Simulation summary

Task: estimate the r2SCAN result for Ta5Eu2O9 (P4/mmm).
Answer: shear modulus 114 GPa and Young's modulus 290 GPa

Task: estimate the r2SCANh result for chalcopyrite-type zinc tin diphosphide.
Answer: volume 22.5 Å³ per atom

Task: estimate the PBE result for Ba2CsI5 (Cmcm) (NSP calculation).
Answer: density 3.27 g/cm³ and cohesive energy 3.11 eV/atom
In experiments on Ba2CsI5 (P21/c), the density is 4.8 g/cm³.

Task: estimate the r2SCAN+rVV10 result for TaTiTe4 (P-31m).
Answer: largest atomic moment 0.09 μB, magnetisation 0.01 T, size of the spin polarisation at Fermi level 9 % and lead of parallel spins over the best other order 0.0 meV per magnetic atom

Q: What does r2SCAN+rVV10 give for KSbAsCl7 (Ima2)?
A: The formation energy is -1.24 eV per atom.

Q: What does r2SCAN give for IrNi (P4/mmm)?
A: The bulk modulus is 303 GPa.

Q: What does r2SCAN give for YNi (I41/amd)?
A: The bulk modulus is 80 GPa.

Q: What does r2SCAN give for Mn6LaGeO12 (P-1)?
A: The density is 5.84 g/cm³, the energy above competing phases is 25 meV/atom and the cohesive energy is 5.32 eV/atom.

Q: What does HSE06 give for Ga2PtTe4 (P-3m1)?
A: The theoretical least direct gap is 1.13 eV.

Q: What does r2SCAN give for NaAl(SO4)2 (C2/m)?
A: The density is 2.88 g/cm³, the energy above competing phases is -5 meV/atom and the cohesive energy is 4.79 eV/atom.
In the lab, it shows a density of 2.85 g/cm³ (monoclinic).

Q: What does HSE06 give for Tl3GeTe3 (R-3)?
A: The theoretical least direct gap is 1.01 eV and the theoretical band gap with spin-orbit coupling is 0.92 eV.

Q: What does HSEsol give for Al4NaAs3Te2 (I-4m2)?
A: The theoretical band gap is 1.55 eV.

Q: What does PBE give for Nb4B3C (Cmcm)?
A: The volume is 11.5 Å³ per atom.

Q: What does r2SCAN give for Ba2Cu2O5 (Pbam)?
A: The density is 6.39 g/cm³, the energy above competing phases is 85 meV/atom, the cohesive energy is 4.58 eV/atom and the states at Fermi level is 0.26 per eV per atom.

Task: estimate the r2SCAN result for Fe3ZnLi4O8 (R-3m).
Answer: largest atomic moment 3.86 μB, magnetisation 0.32 T, size of the spin polarisation at Fermi level 97 % and lead of parallel spins over the best other order -16 meV per magnetic atom

Q: What does HSE06 give for CsCdI3 (R-3m)?
A: The theoretical band gap is 1.60 eV.

Q: What does HSE06 give for bismuth(III) chloride (P2_1/m)?
A: The theoretical least direct gap is 4.08 eV.

Q: What does r2SCAN give for Al7Pt6Fe4Mn3 (P4mm)?
A: The density is 10.53 g/cm³, the energy above competing phases is 130 meV/atom, the cohesive energy is 5.00 eV/atom and the states at Fermi level is 0.22 per eV per atom.

Task: estimate the r2SCAN+rVV10 result for Rh2Ge3Se3 (R-3).
Answer: density 6.96 g/cm³, energy above competing phases 71 meV/atom, cohesive energy 4.48 eV/atom and states at Fermi level 0.01 per eV per atom
As measured, RhGe1.5Se1.5 (alloy, skutterudite-type) has a density of 7.03 g/cm³ (298 K, X-ray diffraction).

Q: What does derived from r2SCAN and from diffusion Monte Carlo on cohesion (with LDA's fixed nodes) give for LiBO2 (Pna21)?
A: The cohesive energy per volume by diffusion Monte Carlo is 0.830 eV/Å³.

Task: estimate the r2SCAN+U+rVV10 result for molybdenum(III) bromide (P6_3/mcm).
Answer: magnetic moment 0.00 μB per atom

Task: estimate the PBE result for LaAl (Cmcm).
Answer: density 4.67 g/cm³, energy above competing phases 58 meV/atom, cohesive energy 4.18 eV/atom and states at Fermi level 1.01 per eV per atom

Task: estimate the r2SCAN+rVV10 result for Ba3GeO (Pm-3m).
Answer: volume 30.5 Å³ per atom

Q: What does evGW0 give for ordered Cs0.25Rb0.5K0.25Cl (I4/mmm)?
A: The theoretical band gap is 8.49 eV.

Task: estimate the PBE result for GaIr2CeSi (P4/nmm).
Answer: volume 17.8 Å³ per atom

Q: What does r2SCAN give for V4LiO8 (I-4m2)?
A: The formation energy is -2.55 eV per atom.

Q: What does r2SCAN give for Ti4KC2O3 (R-3m)?
A: The magnetic moment is 0.00 μB per atom.

Q: What does r2SCAN+rVV10 give for HoScO2Cl2 (Pmma)?
A: The volume is 16.3 Å³ per atom.

Task: estimate the HSE06 result for LuRbO2 (R-3m).
Answer: theoretical least direct gap 5.12 eV and density 7.41 g/cm³
Measurements on LuRbO2 (R-3m) find a density of 7.6 g/cm³.

Task: estimate the r2SCAN+U result for PdMnNd2O6 (P2_1/c) (remark: 4f moments left out).
Answer: magnetic moment 0.00 μB per atom

Task: estimate the r2SCAN+rVV10 result for BiCsSiS4 (P2_1/c).
Answer: formation energy -0.97 eV per atom

Task: estimate the r2SCAN+rVV10 result for ReTaTe4 (Pc).
Answer: density 9.24 g/cm³ and cohesive energy 4.65 eV/atom